{"compound": "monoclinic HfO2", "space_group": "P21/c", "system": "B on Hf's site, charge -1, B relaxed off the site, like an interstitial beside a vacancy, no free-carrier scattering, 1e20 defects/cm³, 300 K, relaxation-time approximation", "method": "PBEsol (partly with r2SCAN force constants) + T-matrix and Boltzmann transport", "remark": "the same calculation in r2SCAN missed its lab check on dopants that give free carriers; the defect's scattering is probably a little low; the host's anharmonic force constants fit less well than usual", "phonon frequency at 50% cumulative lattice thermal conductivity [THz]": 2.1, "phonon MFP at 50% thermal conductivity accumulation [nm]": 33}